1. Cu (111), bare, HfCl4 adsorbed on a full inhibitor layer of hexafluoroacetylacetone (enol) (bound by Hhfac → C5HO2F6* + ½ H2; 2.7 per nm²), less one molecule per cell,, 1.48 nm² of surface per supercell: r²SCAN+rVV10 shortest distance from the molecule's Cl to the surface's Cu 2.37 Å, shortest distance from the molecule's Hf to the surface's Cu 2.78 Å, height of the precursor's Hf above the undisturbed layer's top heavy atom -2.5 Å, net Bader charge of the adsorbed molecule -0.16 e